DFT results

crystal	space group	theory	remark	result
Bi2Al5AsSb2	R3m, #160	PBEsol	without LO-TO splitting	top zone-centre optical mode 340 cm⁻¹
InNaCs2Br5Cl	I4mm, #107	LDA	-	volume per atom 31.3 Å³/atom